Computed values

With the study of adsorption in HSE06+D4 (starting from r²SCAN's structures), we obtain for the (100) surface of rock-salt ScSb (space group Fm-3m) an adsorption energy of oxygen from HSE06 with the D4 dispersion correction of -0.46 eV. Calculations on the (1 0 -6) monoclinic Cd6ZnSb2Te4 surface (space group C2/c) with the study of adsorption in HSE06+D4 (starting from r²SCAN+rVV10's structures) yield an adsorption energy of oxygen from HSE06 with the D4 dispersion correction of 1.28 eV, an adsorption energy of sulfur from HSE06 with the D4 dispersion correction of -0.41 eV and an E_ads(O) − E_ads(S) (HSE06+D4) of 1.69 eV. With the study of adsorption in HSE06+D4 (starting from r²SCAN+rVV10's structures), we obtain for the (1 0 0) face of cubic silver bismuth sulfide (AgBiS2) (space group Fd-3m) an adsorption energy of oxygen from HSE06 with the D4 dispersion correction of 1.95 eV, an adsorption energy of sulfur from HSE06 with the D4 dispersion correction of 0.46 eV and an E_ads(O) − E_ads(S) (HSE06+D4) of 1.49 eV. Calculations on the (0 0 1) monoclinic Sc2GaTe surface (space group P21/m) with the study of adsorption in HSE06+D4 (starting from r²SCAN's structures) yield an adsorption energy of oxygen from HSE06 with the D4 dispersion correction of -2.42 eV.